We ran optB88-vdW//rev-vdW-DF2 on the reaction Ir(C2H4)2(Cp)* → Ir(C2H4)(Cp)* + C2H4* on Ir(211) (remark: the same calculation in rev-vdW-DF2 missed its lab check; it probably has a faster way to split) and found that its barrier height from the adsorbed reactant to the transition state is 0.39 eV and its saddle-point energy with respect to the gaseous reactant is -3.12 eV.

We ran HSE06 on r2SCAN+rVV10 geometries on Ti-alloyed polar Pca2₁ ZrO₂ with Ti on 6.25% of cation sites (+3% biaxial strain relative to the polar phase's (001) plane, lowest-energy orientation for this phase, one Zr₃₀Ti₂O₆₄ SQS cell) (remark: not checked against measurements) and found that its calculated bandgap (counting any defect levels) is 4.8 eV.

We ran PBE0-D3(BJ) on gaseous Sn(vinyl)Cl3 and found that its Sn-L bond length (L bound through C) is 2.103 Å, its Sn-L bond length (L bound through Cl) is 2.309 Å, its intrinsic atomic orbital (IAO) charge of the central Sn atom is 1.28 e and its central-atom Sn charge from Bader charge analysis is 1.94 e.

When the band of the Ge-Si stretch of SiH3 bonded to Ge (mixed with the motion of the slab's own bonds; one mode per cell) at the reacting site after the step SiH3Cl(g) → SiH3* + Cl* (at the two atoms of one dimer (bare Ge and bare Ge)) on otherwise H-covered Si(001)-2×1 (2.4 nm² cell) is calculated with rev-vdW-DF2 (remark: the product may have lower forms), the harmonic wavenumber is 336 1/cm.

When an O atom (bonded to 3 Ga; 2.93 Å from the defect) at an O vacancy holding one H (charge +1; as H on metal; the missing O was bonded to 3 Ga; nearest metals Ga at 1.7 Å, Ga at 2.7 Å, Zn at 3.2 Å, Ga at 3.3 Å and Zn at 3.5 Å) in a-InGaZnO (In:Ga:Zn = 1:2:1) is calculated with HSE06 on r2SCAN geometries (remark: such values missed their lab check; a learned potential made the glass), the ¹⁷O quadrupolar coupling constant C_Q is 5.15 MHz.

When a C atom (bonded to H and 2 C) of intact adsorbed acetylacetone (enol) on clean (001)-oriented monoclinic HfO₂ surface (adsorbed at an areal density of 0.95/nm²) is calculated with HSE06 ΔSCF on r2SCAN+rVV10 geometries (remark: not checked against measurements; the surface is metastable, as it has a lower form; at best metastable, as a reacted form is lower; a bond of the surface opens), the C 1s core-level shift with respect to the C bound to H and 2 C atoms in gaseous Hacac is -0.71 eV.

We ran HSE06-D3(BJ)//r2SCAN+rVV10 on the reaction O-H* + Hf(NMe2)4 → O-Hf(NMe2)3* + HNMe2 (Hf(NMe2)4 = tetrakis(dimethylamido)hafnium) at a full inhibitor layer of (dimethylamino)trimethylsilane (bound by SiMe3(NMe2) + H* → SiC3H9* + C2H7N; 2.7 per nm²) on OH-terminated amorphous Al₂O₃ (7.2 OH nm⁻²) (surface cell area 1.11 nm²) (remark: not checked against measurements; one patch of a glass that a learned potential made; the slab has a lower form) and found that its transition-state level, with the zero of energy at the separated reactants is 1.27 eV, its reaction barrier from the adsorbed state is 2.13 eV, its reaction energy before product desorption, relative to the separated reactants is 0.77 eV and its overall energy change of reaction from isolated reactants to isolated products is 0.76 eV.

When O in place of one Pt atom 4.6 Å below the Pt(111) surface (O relaxes off the site) is calculated with rev-vdW-DF2 (remark: this method missed its lab check on pure metals), the formation energy of substitutional O on the Pt site relative to H₂O(g) − H₂(g) and Pt(s) is 3.47 eV.

We ran harmonic transition-state theory on rev-vdW-DF2 on the reaction CH2NH2* → CH2* + NH2* on Al/Ir-terminated IrAl(110) (remark: this method missed its lab check on barriers) and found that its log10(k_f/s⁻¹) at 200 °C is 2.0, its log10(k_f/s⁻¹) at 300 °C is 4.0, its log10(k_f/s⁻¹) at 400 °C is 5.4 and its base-10 logarithm of the per-site reverse rate constant in s⁻¹ at 300 °C and unit coverages is 4.4.

We ran scalar-relativistic r2SCAN on the Li + B system (two neutral atoms in free space) (energetically lowest electronic state obtained) and found that its energy of the second-lowest electron configuration found relative to the lowest at r = 1.5 Å is 0.56 eV, its energy of the second-lowest electron configuration found relative to the lowest at r = 1.6 Å is 0.23 eV and its energy of the second-lowest electron configuration found relative to the lowest at r = 1.8 Å is 0.20 eV.

We ran DFT-PBEsol on a Fe interstitial defect in zincblende gallium(III) arsenide (F-43m) (q = +1, spin state 2S = 3) (remark: rough, as an atom is too loosely held to be harmonic; sensitive to a small gap between the defect's levels) and found that its on-site spring constant k_min of iron in the most compliant direction is 2.2 eV/Å², its intermediate principal on-site spring constant k_mid of iron is 2.5 eV/Å² and its Fe self-force constant along the stiffest principal axis is 4.3 eV/Å².

When a Zn atom (bonded to 4 O; 3.91 Å from the defect) at interstitial H (charge -1; as H on metal; nearest metals Ga at 1.5 Å, Ga at 3.6 Å, Ga at 3.6 Å and Zn at 3.9 Å) in amorphous InGaZnO4 of low density (4.75 g/cm³) is calculated with LAK on r2SCAN geometries (remark: such values missed their lab check; a learned potential made the glass; usually not the lowest form at this charge), the ⁶⁷Zn quadrupolar coupling constant C_Q is -22.1 MHz.

When the gas-phase dissociative electron attachment e⁻ + Mo(NtBu)Me2 → Mo(NtBu)Me⁻ + CH3 is calculated with r2SCAN-D4//ωB97X-D3(BJ) (remark: not checked against measurements), the thermochemical threshold at 0 K is 1.89 eV.

When CH₃F(ads) → CH₃(ads) + F(ads) on the Mo(111) surface is calculated with harmonic transition-state theory on rev-vdW-DF2 (remark: this method missed its lab check on barriers), the log10(k_f/s⁻¹) at 200 °C is 5.8, the log10(k_f/s⁻¹) at 300 °C is 6.8, the log10(k_f/s⁻¹) at 400 °C is 7.5, the base-10 logarithm of the per-site reverse rate constant in s⁻¹ at 300 °C and unit coverages is -12.1 and the base-10 logarithm of the reactive sticking coefficient at 300 °C is -4.5.

We ran hybrid DFT (HSE06) on the complex formed by a Hf-on-Si substitution and the O vacancy in alpha-quartz silicon dioxide (net magnetization 0 μB (q = +2), 1 μB (q = +1), metastable geometry for q = +1) (remark: it has rearranged away from the named sites; one charge is never the lowest (negative U); an unsure charge correction) and found that its configuration coordinate displacement ΔQ for the +2/+1 transition is 23.66 amu^½ Å and its ΔR_max between charge states +2 and +1 is 1.69 Å.

We ran DFT (r2SCAN) on an ordered alloy formed by replacing 1 out of every 2 Ge atoms with Si in germanium (Fd-3m) (GeSi (F-43m), uncharged cell, stretched in the [111] direction with all other strains free to relax) and found that its length of the most stretched Ge–Si bond at 12.5% tensile strain is 2.650 Å, its length of the most stretched Ge–Si bond at 15% tensile strain is 2.723 Å, its length of the most stretched Ge–Si bond at 17.5% tensile strain is 2.799 Å, its length of the most stretched Ge–Si bond at 20% tensile strain is 2.880 Å and its length of the most stretched Ge–Si bond at 22.5% tensile strain is 2.977 Å.

We ran r2SCAN+rVV10 on Ru(0001)-supported Ag6 cluster (not reacted with the substrate) (remark: this method missed its lab check; the program warned about an electronic state) and found that its energy of the heaped or upright form less the flat-lying form is 0.69 eV.

We ran PBE0-D3(BJ) on gaseous ReO3(OEt) and found that its magnitude of the dipole moment is 4.54 D, its ε_HOMO is -9.42 eV, its calculated HOMO-LUMO separation is 6.85 eV, its ZPE correction to the electronic energy is 211.6 kJ/mol, its standard entropy S° at 298 K is 396 J/(mol K) and its ω of the strongest IR band (harmonic) is 1021 1/cm.

When the Br + La system (two neutral atoms in free space) (energies in the center-of-mass system, classical scattering by the repulsive branch of the lowest state identified) is calculated with scalar-relativistic CCSD(T) (remark: not checked against measurements; less sure, as one determinant describes the pair poorly), the momentum-transfer cross section at 100 eV is 5.67 Å², the momentum-transfer cross section at 300 eV is 3.45 Å², the momentum-transfer cross section at 1000 eV is 1.84 Å² and the momentum-transfer cross section at 3000 eV is 0.962 Å².

When the ligand transfer F* + Sn(acac)2 → acac* + SnF(acac), which hands acac to a top Zr atom (originally bonded to 6 F) on (100) surface of β-ZrF₄ (1.54 nm² supercell) is calculated with r2SCAN+rVV10, the QTAIM charge of the reacting Zr atom in the transition state is 2.87 e, the QTAIM charge of the reacting F atom in the transition state is -0.72 e and the QTAIM charge of the reacting Sn atom in the transition state is 1.52 e.

When an O atom (bonded to 2 In, 1 Ga and 1 Zn; 3.00 Å from the defect) at an O vacancy holding two H (charge +2; as one H on metal and a hydroxyl; the missing O was bonded to 3 In and 1 Ga; nearest metals Ga at 1.8 Å, In at 2.3 Å, In at 2.5 Å, In at 2.5 Å and Ga at 3.6 Å) in amorphous In-Ga-Zn oxide (In:Ga:Zn = 2:1:2) is calculated with DFT (r2SCAN) (remark: such values missed their lab check; a learned potential made the glass), the ¹⁷O quadrupolar coupling constant C_Q is 2.56 MHz and the EFG tensor asymmetry is 0.44.

When Ce-alloyed polar Pca2₁ ZrO₂ with Ce on 6.25% of cation sites (one Zr₃₀Ce₂O₆₄ quasi-random supercell as a single-domain (111) film, equibiaxial strain of -2%, Voigt axes set with 1 on the long axis and 3 on the polarization vector counted from the fluorite structure) is calculated with DFT-PBEsol (remark: not checked against measurements), the piezoelectric tensor component e33 is -2.17 C/m², the piezoelectric tensor component e31 is -1.13 C/m², the piezoelectric tensor component e32 is -1.94 C/m², the piezoelectric tensor component e15 is -0.11 C/m² and the piezoelectric tensor component e24 is 0.84 C/m².

When the aqueous conversion of [Zn(CHO2)(H2O)5]⁺ (octahedral, singlet, ligand bound by 1 carboxyl O) to [Zn(CHO2)(H2O)3]⁺ (trigonal bipyramidal, singlet, ligand bound by 2 carboxyl O) (balanced by liquid water; ligand, in any protonation state: formate) is calculated with r2SCAN-D4/SMD//B3LYP-D4 with no outer waters (remark: not checked against measurements), the ΔG⦵ at 25 °C is 18.2 kJ/mol.

When the reaction P-O + H2O → P-OH + H-O of one molecule with one P-O bond in B/P co-doped amorphous silica (3 B and 2 P per 14 Si, Si₂₈B₆P₄O₇₅ supercell) (at one 1.57 Å bond picked for a low transition state, with the attacked P bonded to 4 O, and the leaving O to 1 P and 1 Si at an angle of 128° to the bond, in the product) is calculated with r2SCAN+rVV10 (remark: the glass is a bond-switching model), the d(P–O) between the attacked and leaving atoms is 3.06 Å, the P–O distance (attacked atom to the molecule's O) is 1.56 Å, the internuclear distance r from the transferred H to the O of the attacking molecule is 4.14 Å and the r(leaving O···transferred H) is 0.96 Å.